Crystal	Space group	Theory	Energy relative to the R3c structure [meV/atom]
orthorhombic LiTaO3	#63	AM05	176.0